formula, space group, system, functional, remark, result
NH2-functionalized α-cristobalite SiO2(101) (4.9 groups/nm²), -, "surface O atom (bonded to 2 Si, and to Hf of the adsorbate; 1.4 Å below the adsorbate-free surface's top heavy atom) beside intact adsorbed HfCl4, surface concentration Γ = 0.61 nm⁻²", r²SCAN+rVV10, "one of several forms of this termination; the surface is metastable, as it has a lower form", shortest bond length O-Si 1.65 Å; longest bond length O-Si 1.66 Å; bond length O-Hf (to the adsorbate) 2.58 Å
o-HfO2, No. 29, "Sc at the Hf position next to Si at the Hf position (Sc_Hf–Si_Hf), charge 0, spin 1/2, about C1 symmetry, nucleus: O with 1 Si at 1.86 Å and 2 Hf at 2.09 to 2.21 Å, 2.28 Å from the atom with the most spin", HSE, "a lower, rearranged state exists; the electron may be partly the host's own", isotropic ¹⁷O hyperfine coupling a -38.6 MHz; axial ¹⁷O hyperfine coupling b (A∥ = a + 2b) -30.1 MHz; quadrupole coupling eQVzz/h of ¹⁷O -2.94 MHz; field-gradient asymmetry η 0.32; net spin on the atom (in its Voronoi cell) 0.175 electrons; net s spin on the atom (in its PAW sphere) 0.006 electrons